{"formula": "unmodified tantalum (110)", "case": "ordered monolayer of the phosphonic acid C18H39O3P (R-PO(OH)2 → RPO3* + H2, R = octadecyl), 3.72 molecules per nm², 2 per cell", "xc": "optB88-vdW on rev-vdW-DF2 geometries", "remark": "not checked against measurements", "reaction energy per molecule relative to the uncoated surface and gas-phase molecules (negative = favorable) [eV]": -6.26}
{"formula": "reaction (CH3)2NNH2* → CH3N(CH2)NH2* + H* on Ru(0001) precovered with 1.3 DMPD per nm²", "case": "1.59 nm² cell, dmpd: 2,4-dimethylpentadienyl", "xc": "rev-vdW-DF2", "remark": "this method missed its lab check on clean surfaces' barriers", "energy barrier for the surface reaction from the adsorbed initial state [eV]": 0.64}
{"formula": "AlF3", "case": "struck Al lattice atom, α-AlF3 structure, bonded to 6 F, 176-atom cell at 0 K, kicked along [1 -0.81 -0.19 0.09], 38° from pointing at a bonded neighbour, on a line that passes 1.0 Å from the F atom 3.4 Å ahead, one trajectory after a recoil of 42.8 eV", "xc": "r2SCAN", "remark": "not checked against measurements", "stored energy E_stored of the displacement damage after structural relaxation [eV]": 5.42}
{"formula": "substitutional Cl at the O site in a-InGaZnO with In:Ga:Zn = 1:2:1", "case": "at an O site originally bonded to Ga at 1.84 Å, Ga at 1.87 Å, Zn at 2.33 Å", "xc": "HISS", "remark": "a learned potential made the glass; not checked against measurements; one site in one model", "Fermi level, counted upwards from the conduction band minimum, at which the ion takes two electrons and parts into a neutral O vacancy and a distant ion (charge +1) [eV]": 0.36}
{"formula": "(110) CuCl surface", "case": "reaction Cu* + Cl* + C2H6(g) → Cu vacancy + Cu(C2H5)(g) + HCl(g) at a top Cu atom (originally bonded to 3 Cl), 1.60 nm² cell", "xc": "RPBE//r2SCAN+rVV10", "remark": "r2SCAN+rVV10 missed its lab check on which materials etch; the whole slab distorted, so it may not be the real surface", "overall reaction energy per removed atom [eV]": 2.91}
{"formula": "zinc-blende GaAs", "sg": "F-43m", "case": "Te on As's site, in its lowest form at each charge", "xc": "DD-r2SCAN", "relaxation volume at charge +1, Fermi level at the top of the valence band [Å^3]": 13.8, "ΔV_rel (q = +1, E_F = E_C) [Å^3]": 32.0, "dE_f/dε_∥ ((001) biaxial strain, tension positive, charge state +1, E_F = E_VBM) [meV/%]": -74, "first derivative of the defect formation energy with respect to tensile strain, [110] uniaxial stress, q = +1, Fermi level pinned at the top of the valence band [meV/%]": -36}
{"formula": "amorphous Ga-Zn oxide (Ga:Zn = 1:1)", "case": "Ga atom (bonded to 4 O; 2.02 Å from the defect) at an O vacancy holding one H (charge +1; as H on metal; the missing O was bonded to 2 Ga and 1 Zn; nearest metals Ga at 1.6 Å, Ga at 2.0 Å, Zn at 2.5 Å, Zn at 3.1 Å and Zn at 3.3 Å)", "xc": "LAK on r2SCAN geometries", "remark": "such values missed their lab check; a learned potential made the glass", "⁷¹Ga C_Q [MHz]": 32.3}
{"formula": "reaction Al(CH3CH(CH2)CH3)2(MeCp)* → Al(CH3CH(CH2)CH3)2* + (MeCp)* on Al-terminated D023-ZrAl3(110)", "xc": "r2SCAN+rVV10//rev-vdW-DF2", "remark": "the same calculation in rev-vdW-DF2 missed its lab check", "energy barrier for the surface reaction from the adsorbed initial state [eV]": 0.29, "apparent activation barrier, referenced to the gas-phase reactant [eV]": -1.06}
{"formula": "NH/TiN(111) (1 ML, bulk-continuation N sites)", "case": "Zr atom (bonded to 4 Cl, and to 3 N of the surface) of intact adsorbed ZrCl4, coverage 1.08 per nm²", "xc": "r2SCAN+rVV10", "remark": "an idealized termination", "shortest Zr–Cl bond length [angstrom]": 2.48, "distance from Zr to its farthest bonded Cl neighbor [angstrom]": 2.51, "smallest r(Zr–N) to a substrate atom [angstrom]": 2.31, "largest Zr(adsorbate)–N(surface) bond distance [angstrom]": 2.70, "z coordinate relative to the highest non-hydrogen atom of the slab without adsorbate [angstrom]": 1.8}
{"formula": "α-SnO", "case": "complex of a hydrogen interstitial and a substitutional nitrogen impurity at the oxygen site, charge 0, C1 but nearly Cs symmetry, local vibrational mode: the highest of 4, mainly a stretch of N-H", "xc": "r2SCAN", "mode kinetic energy fraction on the defect H": 0.94, "mode kinetic energy fraction on the defect N": 0.07, "angle between the c axis and the displacement of the defect H atom [degrees]": 30}
{"formula": "CH3 on Ni-terminated δ-Ni2Si(100) (b < a < c setting) with 5.7 Cl nm⁻² preadsorbed", "case": "1.05 nm² cell", "xc": "rev-vdW-DF2", "closest C(ads)–Si(surf) contact [angstrom]": 1.98, "closest C(ads)–Ni(surf) contact [angstrom]": 2.14, "closest H(ads)–Ni(surf) contact [angstrom]": 1.79, "maximum C–H bond distance in the adsorbate [angstrom]": 1.15}
{"formula": "a-InGaZnO4 (cooling rate 3 K/ps)", "case": "In atom (bonded to 6 O; 3.06 Å from the defect) at interstitial H (charge +1; as a hydroxyl; nearest metals Ga at 2.4 Å, Zn at 2.5 Å, In at 2.6 Å, In at 3.1 Å and Zn at 3.1 Å)", "xc": "r2SCAN", "remark": "not checked against measurements; a learned potential made the glass; without the cell's charged background, about 0.2 eV higher per unit of positive charge; with the core hole its sign may differ", "ΔE_B(In 1s, initial state) with respect to the pristine-film In average [eV]": -0.08, "change in the atom's initial-state In 1s binding energy on introducing the defect [eV]": 0.20}
{"formula": "bare monoclinic HfO2(001)", "case": "surface Hf atom (bonded to 6 O, and to F of the adsorbate; 1.0 Å below the adsorbate-free surface's top heavy atom) beside reacted SiF4 (split into F3Si (on Hf and O) and F (on Hf)), coverage 0.95 per nm²", "xc": "r2SCAN on r2SCAN+rVV10 geometries", "remark": "the surface is metastable, as it has a lower form; other products may be lower", "net Bader charge of the hafnium atom in the ground state [e]": 2.65, "atoms-in-molecules (AIM) charge on Hf with the core vacancy present and its charge counted [e]": 2.78}
{"formula": "Ge(100)-(2×1) surface with one OH and one H per dimer (all OH on the same side of the dimer row)", "case": "etch step (*Ge)2(*GeH)Ge(OH) + HBr(g) → (*Ge)2(*GeH)GeBr + H2O(g) (HBr replacing OH), at the Ge that starts bonded to O at 1.80, Ge at 2.44, Ge at 2.45 and Ge at 2.52 Å, whose 1.80 Å bond breaks, 1.28 nm² cell", "xc": "transition-state theory on HSE06-D3(BJ)//r2SCAN+rVV10 with a CCSD(T) cluster correction", "remark": "r2SCAN+rVV10 missed its lab check on barriers; a higher saddle may lie on the way; a proton is already shared or passed in the adsorbed state; the saddle covers only a later part of the step", "common logarithm of the rate coefficient in s⁻¹ for crossing the barrier from the adsorbed state at 25 °C": 8.1, "common logarithm of the rate coefficient in s⁻¹ for crossing the barrier from the adsorbed state at 250 °C": 10.2, "common logarithm of the rate coefficient in s⁻¹ for crossing the barrier from the adsorbed state at 600 °C": 11.3}
{"formula": "hexagonal La2O3", "sg": "P-3m1, trigonal", "case": "complex of a hydrogen interstitial and a substitutional hafnium impurity at the lanthanum site, charge -1, spin 1/2, about Cs symmetry, nucleus: La with 7 O at 2.32 to 2.79 Å, 3.86 Å from the atom with the most spin, mean of 2 alike", "xc": "r2SCAN on HSE06 geometries", "remark": "a lower, rearranged state exists; the cell is far too small for this state", "Voronoi spin population of the atom [electrons]": 0.007}
{"formula": "Ru(dmbd)(CO) adsorbed on Al/Ru-terminated RuAl(110)", "case": "dmbd: 2,3-dimethylbutadiene", "xc": "rev-vdW-DF2", "longest C-C bond length in the adsorbate [angstrom]": 1.50, "carbon–oxygen bond length in the adsorbate [angstrom]": 1.24}
{"formula": "amorphous Ta2O5 bearing 4.7 OH groups per square nanometer", "case": "C atom (bonded to 3 H and C) of intact adsorbed acetic acid, coverage 0.79 per nm²", "xc": "PBEsol ΔSCF on r2SCAN+rVV10 geometries", "remark": "its lab check passed, but had no case like this; one small patch, and a learned potential made the glass; the surface is metastable, as it has a lower form; at best metastable, as a reacted form is lower", "C 1s binding energy (referenced to the vacuum level of the adsorbate-free surface, calibrated to one measured line) [eV]": 290.40}
{"formula": "amorphous phase of In-Ga-Zn-O with 2:1:3 cation stoichiometry", "case": "O atom (bonded to 1 In, 2 Ga and 1 Zn; 3.05 Å from the defect) at interstitial H (charge -1; as a hydroxyl; nearest metals Zn at 2.3 Å, In at 2.5 Å, Zn at 2.6 Å, In at 2.8 Å and In at 2.8 Å)", "xc": "r2SCAN", "remark": "not checked against measurements; a learned potential made the glass; it may ionize in a larger cell; metals trap two of the electrons, and in HSE06 such forms are almost never as stable as charge +1; without the cell's charged background, about 0.2 eV higher per unit of positive charge; with the core hole its sign may differ", "ΔE_B(O 1s, initial state) with respect to the pristine-film O average [eV]": 0.78, "change in the atom's initial-state O 1s binding energy on introducing the defect [eV]": 0.11}
{"formula": "otherwise clean InP(111)A (2×2)", "case": "reaction C2H5* + H* → C2H6(g) (recombinative desorption) at two bonded surface atoms (In-C2H5 and P-H), 1.80 nm² cell", "xc": "transition-state theory on rev-vdW-DF2//r2SCAN+rVV10", "remark": "r2SCAN+rVV10 missed its lab check on barriers; a higher saddle may lie on the way", "log₁₀ of the first-order rate constant for barrier crossing at 400 °C, in s⁻¹": 2.1, "log₁₀ of the first-order rate constant for barrier crossing at 550 °C, in s⁻¹": 4.1, "log₁₀ of the first-order rate constant for barrier crossing at 700 °C, in s⁻¹": 5.5}
{"formula": "α-cristobalite SiO2(101) with 4.9 NH2 per nm²", "case": "etch step (*O)2Si(OH)2 + H2O(g) + H2O(g) → (*O)Si(OH)3 + *OH + H2O(g) (H2O breaking the Si-O back bond, with a second H2O as the proton's relay; once the site has reacted with 1 H2O), 1.63 nm² cell", "xc": "r2SCAN+rVV10", "remark": "the surface is metastable, as it has a lower form; charges from the smooth valence density", "net atomic charge of the reacting Si in the TS from Bader analysis [e]": 3.24}
{"formula": "w-AlN", "case": "complex of a substitutional zirconium impurity at the aluminum site and a substitutional magnesium impurity at the aluminum site, charge +1, spin 1/2, about Cs symmetry, nucleus: N with 4 Al at 1.89 Å, 2.9 Å from the atom with the most spin", "xc": "r2SCAN on HSE06 geometries", "¹⁴N NQCC [MHz]": 0.40, "Voronoi spin population of the atom [electrons]": 0.063}
{"formula": "V_O + NH complex near the a-SiO2/a-InGaZnO4 interface", "case": "1.3 Å into the amorphous InGaZnO4 from interface 1", "xc": "HSE06", "remark": "one site in one model; the passivant doesn't stay bonded at the defect; the defect moves or rebonds away from this site; an unsure charge correction; this method missed its lab check", "E(+6/0) − E_V, with E_V of amorphous InGaZnO4 [eV]": 1.42}
{"formula": "ordered Hf0.5Zr0.5O2", "sg": "Pc, monoclinic", "case": "complex of a missing zirconium atom and a substitutional tungsten impurity at the hafnium site, polar orthorhombic phase, Hf and Zr in alternate (001) planes, charge -3, spin 1/2, about C1 symmetry, nucleus: W with 7 O at 1.77 to 2.50 Å, part of the defect and with the most spin", "xc": "r2SCAN on HSE06 geometries", "Voronoi spin population of the atom [electrons]": 0.743}
{"formula": "pristine Si0.5Ge0.5(100) with buckled dimers in a p(2×2) arrangement", "case": "N atom (bonded to 2 C and Si, and to Si of the surface) of intact adsorbed SiMe3(NMe2), coverage 0.82 per nm²", "xc": "r2SCAN+rVV10", "remark": "one random arrangement of the alloy", "r(N-C) [angstrom]": 1.50, "r(N-Si) [angstrom]": 1.86, "d(N–Si_surf) [angstrom]": 1.98, "z coordinate relative to the highest non-hydrogen atom of the slab without adsorbate [angstrom]": 1.4}
{"formula": "IrAl(001)/PbZr0.5Ti0.5O3(001)/IrAl(001) capacitor (P4mm film, Ir-terminated electrodes) under short-circuit boundary conditions", "case": "16 cation planes thick, ending in (Zr,Ti)O2 below and PbO above, ordered alloy, CsCl-type IrAl strained to fit the film, abrupt single-domain model, polarized toward the top interface", "xc": "RPBE on r2SCAN+rVV10 geometries", "remark": "the same calculation in HSE06 missed its lab check; the electrode is strained by up to 5.7%; sensitive to the k-mesh", "electron barrier height for polarization directed away from the interface [eV]": 1.08, "n-type Schottky barrier with polarisation pointing towards the interface [eV]": 1.00, "hole SBH at the interface on the tail side of the polarization vector [eV]": 1.41, "depth of the valence-band maximum below the electrode Fermi level (P toward the interface) [eV]": 1.49}
{"formula": "vapor-phase silylation Pt(CH3)2(1,5-cod) + Si2Cl6 → Pt(SiCl3)(CH3)(1,5-cod) + SiCl3CH3", "case": "cod: 1,5-cyclooctadiene", "xc": "transition-state theory with Eckart tunneling on PW6B95-D3(BJ)//ωB97X-D3(BJ)", "remark": "not checked against measurements; part of the path wasn't followed, so the barrier may be higher", "log₁₀[k_∞(100 °C)/(cm³ molec⁻¹ s⁻¹)]": -32.1, "log₁₀[k_∞(200 °C)/(cm³ molec⁻¹ s⁻¹)]": -28.9, "log₁₀[k_∞(300 °C)/(cm³ molec⁻¹ s⁻¹)]": -26.7, "log₁₀[k_∞(400 °C)/(cm³ molec⁻¹ s⁻¹)]": -25.2}
{"formula": "amorphous phase of In-Ga-Zn-O with 3:2:1 cation stoichiometry", "case": "O atom (bonded to 2 In and 1 Ga; 3.07 Å from the defect) at an O vacancy (charge +2; the missing O was bonded to 3 In and 1 Zn; nearest metals In at 2.3 Å, In at 2.3 Å, Zn at 2.5 Å, In at 2.5 Å and Ga at 3.4 Å)", "xc": "r2SCAN", "remark": "such values missed their lab check; a learned potential made the glass; includes a lasting rearrangement of the glass", "nuclear quadrupole coupling constant C_Q of ¹⁷O [MHz]": 5.09, "EFG asymmetry parameter η": 0.26}
{"formula": "the gas-phase ion-pair formation e⁻ + Sn(tBu)(NMe2)3 → Sn(tBu)(NMe2)2⁻ + NMe2⁺ (rearranged) + e⁻", "xc": "r2SCAN-D4//ωB97X-D3(BJ)", "remark": "not checked against measurements", "0 K thermochemical limit for the reaction [eV]": 6.14}
{"formula": "hydrogenated a-SiC containing 42 atom % H (Si40C44H60 supercell)", "case": "reaction Si-C + HCl → Si-Cl + H-C of one molecule with one Si-C bond, at one 1.88 Å bond picked for a low transition state, with the attacked Si bonded to 3 C and 1 Si, and the leaving C to 2 H and 2 Si at angles of 111°, 111° and 112° to the bond", "xc": "rev-vdW-DF2 on r2SCAN+rVV10 geometries", "remark": "barely checked against measurements; the glass is a bond-switching model; probably about 0.2 eV too low, to judge by coupled cluster on molecules", "transition-state energy relative to the gas-phase molecule and pristine glass [eV]": 0.65, "transition-state energy above the molecule's lowest state beside the bond [eV]": 0.96}
{"formula": "monoclinic (P21/c) Hf0.25Zr0.75O2 with Ti on 3.12% of the cation sites", "case": "stress-free, one quasi-random Zr24Hf7TiO64 cell", "xc": "r2SCAN+rVV10", "ρ [g/cm3]": 6.748, "effective polar optical phonon frequency [cm-1]": 345}
{"formula": "bare Ir(111)", "case": "band of the rock of CH3 bonded to N (the 3rd highest in wavenumber of 3 such; one mode per cell) at the reacting site before the step SiMe3* → SiMe2* + Me* (earlier: SiMe3(NMe2) dissociates at its bond to NMe2), 1.0 nm² cell", "xc": "r2SCAN+rVV10", "remark": "not checked against measurements", "IR intensity per cell with the field normal to the surface [km/mol]": 0.0}
{"formula": "GaSb", "sg": "F-43m", "case": "in tension along [100], other stresses relaxed", "xc": "r2SCAN", "length of the most stretched Ga–Sb bond at 0% tensile strain [angstrom]": 2.657, "length of the most stretched Ga–Sb bond at 1% tensile strain [angstrom]": 2.660, "length of the most stretched Ga–Sb bond at 2.5% tensile strain [angstrom]": 2.666, "length of the most stretched Ga–Sb bond at 5% tensile strain [angstrom]": 2.678, "length of the most stretched Ga–Sb bond at 7.5% tensile strain [angstrom]": 2.692, "length of the most stretched Ga–Sb bond at 10% tensile strain [angstrom]": 2.708}